Calculated properties

crystal  symmetry  case  method  remark  Ω_rel for q = +2 with EF at the valence-band maximum [Å3]  relaxation volume ΔV_rel of the +2 charge state, Fermi energy at the conduction band edge [Å3]
polar orthorhombic hafnium dioxide  Pca2_1, orthorhombic  Mo_i, at the global minimum of its migration energy profile  r2SCAN  a rival form or path lies close; not checked against measurements  15.6  19.1